Compound  Space group  System  Functional  Remark  Result
amorphous In-Ga oxide (In:Ga = 1:5)  -  O atom (bonded to 3 Ga at 1.84 to 1.89 Å) (the higher in coupling of 2 such), defect-free, quenched sample 8  HSE06 on r2SCAN geometries  such values missed their lab check; a learned potential made the glass  ¹⁷O quadrupolar coupling constant C_Q 5.04 MHz
RhAl  Pm-3m  Cd on Rh's site  RPBE on r2SCAN geometries  not checked against measurements; may not be converged with the cell's size  solution energy of Cd relative to bulk Cd and bulk Rh 3.74 eV
amorphous In-Ga-Zn oxide (In:Ga:Zn = 1:3:2)  -  O atom (bonded to 1 In and 2 Ga; 1.56 Å from the defect) at interstitial H (charge +1; as a hydroxyl; nearest metals Ga at 2.3 Å, Zn at 2.4 Å, Zn at 2.4 Å, Ga at 2.7 Å and Zn at 2.7 Å)  LAK on r2SCAN geometries  such values missed their lab check; a learned potential made the glass; the sign means little, as η is near 1  ¹⁷O quadrupolar coupling constant C_Q -4.24 MHz
chlorine incorporated in place of oxygen in an amorphous oxide of In, Ga and Zn in the atomic ratio 3:1:1  -  avg. over sites  r²SCAN  a learned potential made the glass; not checked against measurements; a lower hop is often missed; one hop doesn't show how mobile it is  lowest Cl hopping barrier, q = +1 1.78 eV